HSE06 on r2SCAN geometries gives Si (Fd-3m) with V on 3.12% of the Si sites (1.5×10²¹ cm⁻³) (periodic array of neutral dopants, at the undoped r2SCAN lattice, no spin-orbit coupling) (remark: not checked against measurements; unreliable, as the coarse k-mesh may polarize the carriers falsely; its carriers are neither clearly free nor bound) an energy of the minority-spin conduction band edge relative to the majority-spin edge of -0.027 eV.